Computed values

r2SCAN+U+rVV10 predicts that Cs3MnI5 (space group I4/mcm) has an average Cs Bader charge of 0.82 e, an average Mn Bader charge of 1.15 e and an average I Bader charge of -0.72 e.
r2SCAN meta-GGA gives Al1 Au2 Cu1 (space group I-4m2, tetragonal) a (ρλ)_max (worst transport axis) of 15.6 ×10⁻¹⁶ Ω m².
r2SCAN meta-GGA gives Li2 Nb2 O7 Yb1 (space group Imm2, orthorhombic) a saturation magnetisation μ_0M_s of 0.020 T and a P(E<sub>F</sub>) of -87 %.
r2SCAN+rVV10 predicts that La6 Sb2 Sn1 Te3 (space group C2/m, monoclinic) has a mean Bader basin volume V<sub>Bader</sub> of La of 24.8 Å³, a mean Bader basin volume V<sub>Bader</sub> of Sn of 44.6 Å³, a mean Bader basin volume V<sub>Bader</sub> of Sb of 44.4 Å³ and a mean Bader basin volume V<sub>Bader</sub> of Te of 44.1 Å³.
r2SCAN meta-GGA predicts that La5 N6 Sr1 (space group C2/m, monoclinic) has a real part ε<sub>1</sub> of the complex permittivity for 633 nm light of 5.1 and an imaginary part of the dielectric function at 633 nm of 3.7.
r2SCAN meta-GGA predicts that SrPd2SiAs (space group I4mm) has a formation enthalpy of -0.84 eV/atom.
HSE06 hybrid DFT gives Cr2 Mg1 O8 P2 (space group P-1, triclinic) a highest Cr on-site moment magnitude within atom-centered spheres of 3.12 μ_B.
r2SCAN+rVV10 predicts that NH<sub>4</sub>OCN (space group P4/nmm, tetragonal) has an effective mass of holes in the a–b plane of 5.0 m0 and an effective hole mass along the crystallographic c axis of 6.4 m0.
GW (G₀W₀@r2SCAN) predicts that Ca3 N3 Nb1 (space group Cmcm, orthorhombic) has a computed E<sub>g</sub> (direct) of 1.40 eV, a quasiparticle weight at the valence band maximum of 0.72, a Z<sub>CBM</sub> of 0.74, a computed energy gap including spin-orbit interaction of 1.40 eV and a computed lowest direct bandgap including spin-orbit interaction of 1.40 eV.
r2SCAN+U predicts that FeVMoO7 (space group P-1) has a conduction-band effective mass of 7.30 m0.
r2SCAN+U shifted to the HSE06 gap predicts that Ca2 O8 W3 (space group Cm, monoclinic) has a computed optical absorption onset relative to E<sub>g</sub> of 0.33 eV, an optical absorption edge at 10 μm⁻¹ (direct transitions only) of 2.44 eV, a direct absorption coefficient at 589 nm of 0.00 per μm and a theoretical maximum power conversion efficiency of a 0.5 μm thick solar cell from direct absorption of 13.0 %.
r2SCAN+U gives NiTa2O6 (space group P42/mnm) an effective mass of holes in the a–b plane of 2.0 m0 and an effective hole mass along the crystallographic c axis of 2.6 m0.